PBE predicts that the (100) surface of ordered Hf0.5Zr0.5S2 in I-4m2, no. 119 (film 10.1 angstroms in thickness) has a surface formation energy of 0.23 J/m2.